| compound | system | method | remark | result |
|---|---|---|---|---|
| ring-C5 adsorbed on Ru(10-15) | ring-C5: a ring of bare carbon atoms | RPBE//rev-vdW-DF2 | the same calculation in rev-vdW-DF2 missed its lab check | E_f (vs. CH4(g), H2(g)) 10.18 eV |
| Cl occupying the oxygen site in a-InGaZnO4 cooled from the melt at 3 K/ps | O position, pre-defect bond distances (Å): 1.88 (Ga), 2.02 (Zn), 2.10 (Zn), 2.29 (In), E_C − E_F = 0, ref. ½Cl2 and ½O2 | HISS | a learned potential made the glass; not checked against measurements; one site in one model; includes a lasting rearrangement of the glass | energy required to form the defect in charge state +1 2.07 eV; energy required to form the defect in charge state -1 3.53 eV |
| atomic H adsorbed on Mo(110) precovered with 11.4 O per nm² | 1.75 nm² cell | RPBE//rev-vdW-DF2 | the same calculation in rev-vdW-DF2 missed its lab check on clean surfaces; the layer has a lower arrangement that the search missed | formation energy E_f with respect to gaseous H2 -0.25 eV |